DFT results

Q: What does LDA give for trigonal Pt₂SnS₄Se₂ (space group P3m1)?
A: The theoretical band gap is 0.4 eV.

Task: estimate the PBEsol result for tetragonal Al₃BN₂P₂ (space group P-4m2).
Answer: elastic Debye temperature 792.3 K

Task: estimate the HSE06+D3(BJ) result for monoclinic Sb₂S₂Te (space group C2/m).
Answer: theoretical band gap 1.1 eV

Q: What does r2SCAN+rVV10 give for monoclinic ordered YOI₀.₅Br₀.₅ (space group C2/m)?
A: The volume is 22 Å³ per atom.

Q: What does r2SCAN give for tetragonal zircon VBiO₄?
A: The theoretical smallest direct gap is 2.847 eV.

Q: What does PBEsol give for rhombohedral Pd₄SrO₈ (space group R-3m)?
A: The volume is 15 Å³ per atom.

Task: estimate the HSE12s result for hcp Ag (space group P63/mmc) (+6.75% shear strain between [0001] and [11-20]).
Answer: lowest optical phonon at the zone centre (negative if imaginary) 61.44 cm⁻¹

Task: estimate the DD-r2SCANH result for rhombohedral ordered Mg₀.₅Hg₀.₅O (space group R-3m).
Answer: theoretical band gap 3.8 eV

Task: estimate the r2SCAN result for tetragonal ordered Mg₀.₅Cd₀.₅Te (space group P-4m2).
Answer: volume 35 Å³ per atom

Task: estimate the DD-PBE0 result for BaAl2O4 (space group P6322) (+1.8% shear strain between [1-100] and [0001]).
Answer: theoretical smallest direct gap 7.452 eV
In experiments on unstrained BaAl2O4 (P63), the band gap is 5.8 eV (approximate).

Task: estimate the r2SCAN+rVV10 result for Sr2Au3Pb (space group R-3m).
Answer: formation energy -0.6 eV per atom

Q: What does HISS give for orthorhombic ordered CdS₀.₂₅Se₀.₇₅ (space group Pmn2₁)?
A: The theoretical band gap is 2.1 eV.